First-principles data

According to r2SCAN+rVV10, orthorhombic TiP2S6(110) deposited on tetragonal CaMoO4(112) has a work of separation of 0.334 J/m², a shortest distance across of 1.86 Å and an interface dipole of 0.365 eV.
According to r2SCAN+rVV10, tetragonal CaHI(001) deposited on cubic SrTiO3(100) has a work of separation of 0.398 J/m², a shortest distance across of 3.18 Å and an interface dipole of -0.821 eV.
According to r2SCAN+rVV10, C2/m Pt3Si(110) on I-42d CuBS2(101) (remark: this method failed a lab check: work of separation) has a work of separation of 1.72 J/m².
At the r2SCAN+rVV10 level, fcc Ag(100) deposited on monoclinic Ni3Sn4(001) shows a work of separation of 2.12 J/m², a shortest distance across of 2.77 Å and a contact potential of -0.0756 eV.
According to r2SCAN+rVV10, Cmcm Zr3AlN(010) on Fd-3m YRh2(111) has a work of separation of 4.10 J/m², a shortest distance across of 2.33 Å and a contact potential of 0.647 eV.
According to r2SCAN+rVV10, fcc Au(110) deposited on cubic MgAu(110), fit 3 has a work of separation of 2.33 J/m², a shortest distance across of 2.61 Å and a contact potential of 0.898 eV.
At the r2SCAN+rVV10 level, tetragonal PaAs2(001) deposited on tetragonal TiAlN2(001) [rock salt (100)] shows a work of separation of 1.88 J/m², a shortest distance across of 2.54 Å and a contact potential of 3.05 eV.
According to r2SCAN+rVV10, P6/mmm TaB2(0001) on Pnma BeAl2O4(100), fit 2 (remark: this method failed a lab check: work of separation) has a work of separation of 2.28 J/m².